First-principles data

[HSE06] Ba2MgSi2O7 (space group C2/c): computed maximum gap around the Fermi energy = 6.251 eV, computed gap between the highest occupied and lowest unoccupied levels = 6.251 eV [measured: Ba2MgSi2O7 (phase not stated): band gap 7.44 eV (approximate, host of Eu-doped phosphor, photoluminescence excitation)]
[HSE06] SnCuYS3 (space group Ama2): computed maximum gap around the Fermi energy = 2.120 eV, computed gap between the highest occupied and lowest unoccupied levels = 2.120 eV
[HSE06] TlSbSe2 (space group P1), S_Se center (site 1 of 8), 1 in 16: computed maximum gap around the Fermi energy = 0.833 eV, computed gap between the highest occupied and lowest unoccupied levels = 0.833 eV [measured: undoped TlSbSe2 (monoclinic, P21): band gap 0.82 eV (single crystal)]
[PBEsol] Ga3Al2P2Sb3 (space group Cm), neutral Ga-on-Sb antisite (site 3 of 3), 30-atom cell: computed maximum gap around the Fermi energy = 0.230 eV, computed gap between the highest occupied and lowest unoccupied levels = 0.000 eV
[LDA] ZnCd6STe6 (space group P1), Ga_Cd center (site 3 of 6), 1 in 12: computed maximum gap around the Fermi energy = 0.277 eV, computed gap between the highest occupied and lowest unoccupied levels = 0.000 eV
[r2SCAN+D3(BJ)-ATM] Zn3Cd2S2Se3 (space group Cm), S_Se⁰ center (next to 4 Zn), 30-atom cell: computed maximum gap around the Fermi energy = 1.253 eV, computed gap between the highest occupied and lowest unoccupied levels = 1.253 eV
[HSE06] Cd5MgS4Te2 (space group Cm): computed maximum gap around the Fermi energy = 1.724 eV, computed gap between the highest occupied and lowest unoccupied levels = 1.724 eV
[HSE06] Ta3NaK2O9 (space group P-3m1), Nb_Ta center (site 1 of 2), 1 in 6 (remark: doubtful: the cells may differ in a second way, such as a distortion that only some of them made, so their differences needn't come from the stated change): computed maximum gap around the Fermi energy = 3.601 eV, computed gap between the highest occupied and lowest unoccupied levels = 3.601 eV
[HSE06] GaBAs2 (space group P3m1), Si_As center (site 3 of 6), 1 in 24 (remark: doubtful): computed maximum gap around the Fermi energy = 1.015 eV
[GW (G₀W₀@r2SCAN)] Mo3WS4Te4 (space group Pmm2): computed maximum gap around the Fermi energy = 1.086 eV, computed gap between the highest occupied and lowest unoccupied levels = 1.086 eV
[RS-DDH] Al6P2As3Sb (space group P3m1): computed maximum gap around the Fermi energy = 1.165 eV, computed gap between the highest occupied and lowest unoccupied levels = 1.165 eV
[DD-RSH-CAM] ZrLi2K2Te4 (space group C2): computed maximum gap around the Fermi energy = 2.962 eV, computed gap between the highest occupied and lowest unoccupied levels = 2.962 eV
[GW (G₀W₀@r2SCAN)] CdCa2I6 (space group P-31m): computed maximum gap around the Fermi energy = 4.270 eV, computed gap between the highest occupied and lowest unoccupied levels = 4.270 eV
[HSE06] BaHfS3 (space group R-3c), neutral S vacancy, 30-atom cell (remark: doubtful: the moment doesn't fit the electron count, so bands are partly filled on this k-mesh): computed maximum gap around the Fermi energy = 1.840 eV, computed gap between the highest occupied and lowest unoccupied levels = 0.000 eV, total magnetic moment per cell = 1 μ_B, highest spin magnetic moment among all atomic sites = 0.169 μ_B
[TASK] Cd6S5Se (space group Pmmm), v_Cd⁰ center (site 3 of 4), 24-atom cell: computed maximum gap around the Fermi energy = 1.076 eV, computed gap between the highest occupied and lowest unoccupied levels = 0.000 eV
[HSE06] SnPb2MgS4 (space group P-1), Mg_i⁰ center, 32-atom cell: computed maximum gap around the Fermi energy = 1.029 eV, computed gap between the highest occupied and lowest unoccupied levels = 0.000 eV
[M11] CdI2-type SiS2: computed maximum gap around the Fermi energy = 6.608 eV, computed gap between the highest occupied and lowest unoccupied levels = 6.608 eV
[CAM-B3LYP] ZnMn3F8 (space group C222), v_F⁰ center (site 2 of 3), 36-atom cell (remark: not the ground state; doubtful): computed maximum gap around the Fermi energy = 4.098 eV
[HSE06] Cs2AuH5 (space group I4mm) (remark: doubtful): computed maximum gap around the Fermi energy = 2.272 eV
[HSE06] Zn5HgTe6 (space group R3): computed maximum gap around the Fermi energy = 1.768 eV, computed gap between the highest occupied and lowest unoccupied levels = 1.768 eV
[r2SCAN] In2S2Te (space group I41md), As substituting for S, 1 in 12: computed maximum gap around the Fermi energy = 1.723 eV, computed gap between the highest occupied and lowest unoccupied levels = 0.000 eV
[DD-RSH-CAM] AlAsSe3 (space group C2/m), v_Se⁰ center (next to 2 As), 30-atom cell (remark: doubtful: the cell, or its vacuum, may be too small for this result): computed maximum gap around the Fermi energy = 0.482 eV, computed gap between the highest occupied and lowest unoccupied levels = 0.482 eV
[HISS] GaIn2BP4 (space group Pm), As_P center (site 4 of 4), 1 in 16: computed maximum gap around the Fermi energy = 1.254 eV, computed gap between the highest occupied and lowest unoccupied levels = 1.254 eV
[HSEsol] ZrHf3S2Se6, v_Hf⁰ center (site 3 of 3) in a sheet, 36-atom cell: computed maximum gap around the Fermi energy = 1.749 eV, computed gap between the highest occupied and lowest unoccupied levels = 1.749 eV